DFT results

r²SCAN+rVV10 run on TiRuCu in #107 finished: atomic volume = 13.7 Å3/atom
r2SCAN meta-GGA run on Co2AuCuN in P4/mmm (remark: not the ground state) finished: heat of formation = 0.09 eV per atom
r²SCAN-L run on Li3NbO4 in I-42m, on the lattice of Li3VO4 (remark: doubtful) finished: electron effective mass m* = 3.34 mₑ
HSE06 hybrid DFT run on GaB2As2Sb in Imm2 finished: calculated band gap = 0.00 eV
r2SCAN meta-GGA run on LiTaO₃ in #227 finished: ρ = 5.688 g/cm³, mean distance to the closest neighbouring atom = 2.097 Å, a = 10.33 Å, avg. NN distance at the Li site (6 neighbors) = 2.586 Å [lab value: LiTaO3 (trigonal, R3c): density 7.454 g/cm³ (298 K, X-ray density)]
HSE06 hybrid DFT run on Cs2CrBr6 in Fm-3m, +2% uniaxial strain along [110] finished: maximum site-projected spin moment = 3.052 Bohr magnetons
DD-r²SCANH run on CH₈N₄O₄S in #2 finished: calculated band gap = 9.60 eV
r2SCAN meta-GGA run on SbGa₃P₂As₂ in #8 finished: DOS within ~0.2 eV of EF = 0.046 states/eV per atom